rev-vdW-DF2 gives ZnCl2/Co(0001) (remark: some starts fell apart, so it may be short-lived) a closest Zn(ads)–Co(surf) contact of 2.47 angstrom, a closest Cl(ads)–Co(surf) contact of 2.48 angstrom and a Zn–Cl bond length in the adsorbate of 2.26 angstrom. vdW-DF2 predicts that ZnEt2 adsorbed on bare CoSi2(111), ending in a Si-Co-Si trilayer (coverage 0.91 per nm², reacted: split into ZnC2H5 (on Co and Si) and C2H5 (on Si), 1 Zn-C bond opened) has a shortest bond length between an Zn atom of the adsorbate and an Co atom of the surface of 2.47 angstrom.